{"formula": "LaNbMnGe2", "sg": "No. 119", "xc": "HSE12", "total magnetic moment per atom [μB/atom]": 0.6}
{"formula": "MgY2SiO6", "sg": "No. 148", "case": "neutral Si vacancy defect, 40-atom cell, μi = μi(pure element)", "xc": "r²SCAN+D3(BJ)", "defect formation energy [eV]": 15.3}
{"formula": "MoPt5Cu4(101)", "sg": "No. 123", "case": "10.9 Å thick layer", "xc": "DFT-PBEsol", "N(E) within ~0.2 eV of EF [states/eV per atom]": 0.805}
{"formula": "BaZn2Bi2", "sg": "P-3m1", "xc": "PET-OMat-S (machine-learned potential)", "elastic stiffness constant C44 [GPa]": 6.57, "VRH Poisson's ratio": 0.351, "vL (polycrystal) [km/s]": 2.576, "speed of sound (shear waves, polycrystal) [km/s]": 1.232, "θD^el [K]": 129.3}
{"formula": "Nb6Mo5Al", "sg": "No. 12", "xc": "DFT-r2SCAN", "N(E) within ~0.4 eV of EF [states/eV per atom]": 0.617}
{"formula": "hexagonal hafnium diboride", "xc": "MGGAC", "N(E) within ~0.4 eV of EF [states/eV per atom]": 0.094}
{"formula": "RuAl2", "sg": "No. 139", "case": "substitutional Si impurity at the Ru site, 1/9 substitution", "xc": "DFT-HSE06", "calculated energy gap between occupied and unoccupied states [eV]": 0.000}
{"formula": "MnFe5Ni", "sg": "No. 107", "xc": "SOGGA", "remark": "doubtful", "total magnetic moment per atom [μB/atom]": 1.4}